DFT results

Ag$_2$Sc$_2$C (10-11) (R-3m), t$_{film}$ = 11.2 Å / MVS / average DOS within approximately ±0.2 eV of the Fermi level: 0.508 states/eV per atom
hafnium monosilicide (HfSi), film with its surfaces parallel to the (001) planes, thickness ~8 Å, Pt replacing the outermost Hf atoms / DFT (LDA) / average DOS within approximately ±0.2 eV of the Fermi level: 0.709 states/eV per atom